Formula & Case & Method & Remark & Arrhenius activation energy referenced to the adsorbed state at 250 °C [eV] & log10 of the forward rate constant from the adsorbed state (s⁻¹) at 250 °C & Common logarithm of the rate coefficient for the reverse process (per second) at 250 °C & Decadic logarithm of the reaction probability per incident molecule at 250 °C \\
\hline
clean Cu(111) & reaction CoCp2 → C10H9Co* + H* (by C-H scission; CoCp2 = bis(cyclopentadienyl)cobalt) at a full inhibitor layer of aniline (bound by aniline → C6H6N* + ½ H2; 5.4 per nm²), less one molecule per cell,, in-plane cell area 1.48 nm², pressure of the gas 10 Pa & transition-state theory on rev-vdW-DF2//r²SCAN+rVV10 & not checked against measurements; a higher saddle may lie on the way; an unconfirmed saddle; with estimated vibrations & 3.67 & -24.1 & 9.1 & -34.3 \\